MnIr<sub>5</sub> (Amm2) / DFT (r2SCAN) / magnetization M: 0.00 μ_B/atom
Ti<sub>5</sub>Ir<sub>4</sub>Ga (P4/mmm) / DFT (r2SCAN) / absolute value of the spin moment μ<sub>S</sub> at the Ti site (SOC included): 0.13 μB / total spin magnetic moment with spin-orbit coupling: 0.88 μB per formula unit
Y<sub>2</sub>Pt<sub>3</sub>CuGa<sub>4</sub> (P-4m2) / DFT (r2SCAN) / average Bader volume of Y: 15.6 Å^3 / average Bader volume of Pt: 25.4 Å^3 / average Bader volume of Cu: 15.1 Å^3 / average Bader volume of Ga: 14.6 Å^3
Ba<sub>3</sub>Zn<sub>2</sub>Al<sub>4</sub> (P-6m2) / DFT (r2SCAN) / formation energy: -0.23 eV/atom
LuO(NO<sub>3</sub>) (Aem2) / r2SCAN+rVV10 shifted to the HSE06 gap / long-wavelength refractive index: 1.83 / ε<sub>∞</sub>: 3.35 / refractive index at 589 nm: 1.86 / double refraction at long wavelengths: 0.120 / birefringence (λ = 589 nm): 0.131 / Abbe's number: 41
Sr2Pt4ZnSn3 (P-4m2) / DFT (r2SCAN) / theoretical density: 10.2 g/cm^3
LaFeCoP<sub>2</sub> (I-4m2) / DFT (r2SCAN) / occupied Co 3d band center relative to the Fermi level: -2.39 eV / P 3p orbital occupancy per atom: 3.6 / occupied P 3p band center relative to the Fermi level: -4.56 eV
MoNi<sub>4</sub>Rh (F-43m) / DFT (r2SCAN) / DOS at the Fermi level: 0.85 per eV per atom